DFT results

[RPBE on rescaled r2SCAN geometries] TiSi2 (Fddd), C trapped at a vacancy of Si, C next to 3 Si and 1 Ti (remark: not checked against measurements): ZPE-uncorrected E_bind(C_i–vacancy) with attraction taken as positive = 1.36 eV, trapping energy of interstitial carbon at the vacancy (positive if trapping is favourable, including r2SCAN zero-point energy) = 1.37 eV